| Compound | Symmetry | System | Functional | Remark | Result |
|---|---|---|---|---|---|
| Cs₂CaCd₂S₄ | C2/m | - | DFT-HSE06 | - | lattice constant a 16.16 Å; lattice constant b 4.244 Å; lattice constant c 8.144 Å; density 4.116 g/cm³; mean distance to the nearest neighbour 2.789 Å; β of the conventional cell 107.8 ° |
| CoPtNiAl | R3m | (11-20) surface, 4.0 Å film | DFT-r2SCAN | - | work function 4.57 eV |
| Ca₂Zn₃Al(010) surface | Cm | slab thickness = 8.9 Å | DFT (LDA) | doubtful: it includes the strain energy of another functional's geometry | surface energy 1.12 J/m² |
| Pd₇InSb₂(100) surface | I4/mmm | slab thickness = 4.0 Å | DFT-r2SCAN | - | work function 4.71 eV |
| VCo₄Al₅ | P4/mmm | - | DFT-PBEsol | - | density of states within about 0.2 eV of the Fermi level 0.479 states/eV per atom |
| CdSnHg₂Se₄ | Pmn2₁ | - | MACE-MPA-0 (machine-learned potential) | - | formation energy -0.30 eV per atom |
| PdAgZn₂(110) surface | Fm-3m | slab thickness = 10.8 Å | HISS | - | calculated band gap 0.00 eV |
| Pb₄GeTe₅(11-20) surface | R-3m | slab thickness = 6.7 Å | DFT-r2SCAN | - | ionization energy 4.42 eV |
| LaY3Te4 | Cmmm | neutral La vacancy, 32-atom cell, from the pure elements | DFT-r2SCAN | - | formation energy 0.75 eV |
| B₃PAsSb(010) surface | Cm | slab thickness = 3.4 Å | DFT (LDA) | - | ionization energy 5.53 eV |
| CaZrP2 | R-3m | Ti substituting for Zr, 1 in 7 | PET-MAD-S 1.6 (machine-learned potential) | - | substitution energy 1.04 eV |
| Ta₃Nb₂CrC₆ | P3m1 | Mn-for-Cr substitution (MnCr), substitution level 1/4 | DFT-r2SCAN | - | lattice constant a 3.149 Å; lattice constant c 15.15 Å; mean distance from the doped site to its 6 nearest neighbours 2.144 Å; change in volume per atom -0.107 % |